| compound | symmetry | system | method | remark | result |
|---|---|---|---|---|---|
| Al2PAs | P-4m2 | - | PBEsol | - | VRH shear modulus G 42.52 GPa; Young's modulus E in the Hill approximation 108.2 GPa; C11 144.9 GPa; C12 33.52 GPa; C13 60.15 GPa |
| L10 IrV | P4/mmm, No. 123 | (001) plane strained biaxially by -0.75% | PBEsol | without LO-TO splitting | highest Γ-point phonon frequency 256 cm⁻¹ |
| In2AlN3 | Cmc21 | at 10 GPa | PBE | - | lattice parameter a 3.330 Å; b-axis length 17.58 Å; unit cell dimension c 5.397 Å; density 6.279 g cm⁻³; nearest-neighbor distance averaged over all atoms 2.000 Å; shortest In–neighbor distance in the first coordination shell 2.103 Å |
| molybdenum disulfide (MoS$_2$) | - | 2D slab | PBEsol | without LO-TO splitting | highest Γ-point phonon frequency 472 cm⁻¹ |
| GeSi$_2$N$_4$ | Pm, No. 6 | under 15 GPa pressure | GFN1-xTB (tight binding) | - | theoretical minimum direct band gap 3.498 eV |
| rutile magnesium fluoride | P4$_2$/mnm, No. 136 | (001)-plane biaxial strain: -3.6%, cell clamped out of plane | r2SCAN+D3(BJ) | - | strain energy per atom 23.53 meV atom⁻¹; average in-plane normal stress (+ tensile, − compressive) -10.63 GPa |
| CuPt-ordered Ga$_2$AsSb | R3m, No. 160 | +3% uniaxial deformation along [0001], cell otherwise fixed | PBEsol | - | strain energy per atom 8.134 meV atom⁻¹; applied uniaxial stress (σ > 0 for tension) 3.387 GPa |
| ferric oxide (Fe$_2$O$_3$) | R-3c, No. 167 | (0001) plane strained biaxially by -3% | rigid-ion Morse (force field) | - | strain energy per atom 22.68 meV atom⁻¹; average in-plane normal stress (+ tensile, − compressive) -13.16 GPa |
| Sr2ZrTiO6 | Amm2 | - | PBEsol | - | minimum optical phonon frequency ω$_{min}$ at the Γ point (imaginary modes negative) 69.91 cm⁻¹ |
| SnGeSi$_2$O$_8$ | P3, No. 143 | under 2 GPa pressure | PBE | - | electron effective mass 0.54 m_e |
| zinc-blende aluminum arsenide | F-43m, No. 216 | (110) plane strained biaxially by +0.8% | r2SCAN | - | directionally averaged hole effective mass (harmonic mean) 0.264 m_e; strain energy per atom 1.430 meV atom⁻¹; average in-plane normal stress (+ tensile, − compressive) 1.286 GPa |
| BiHgCs$_2$F$_6$ | Fm-3m, No. 225 | under 3 GPa pressure | PBEsol | - | lattice parameter a 9.353 Å; density 6.408 g cm⁻³; nearest-neighbor distance averaged over all atoms 2.462 Å |
| GdSm | P6$_3$/mmc, No. 194 | - | MACE-MPA-0 (machine-learned potential) | - | average volume per atom 33.1 Å^3/atom |
| Pd$_4$Se$_3$S$_5$ | R3, No. 146 | (10-10) plane strained biaxially by +1% | r2SCAN | - | unit cell dimension c 10.53 Å; density 6.137 g cm⁻³; nearest-neighbor distance averaged over all atoms 2.270 Å; shortest S–neighbor distance in the first coordination shell 2.024 Å; distance from S to its farthest first-shell neighbor 2.560 Å; relative change in the (10-10) interplanar spacing -1.381 % |
| vanadium oxytrifluoride (VOF$_3$) | Pnc2, No. 30 | (100) plane strained biaxially by -0.75% | PBE+D3(BJ) | - | strain energy per atom 0.539 meV atom⁻¹; average in-plane normal stress (+ tensile, − compressive) -0.195 GPa |
| La$_2$Cl$_3$Br$_3$ | P-6, No. 174 | - | PBEsol | - | C33 66.12 GPa; C44 25.10 GPa |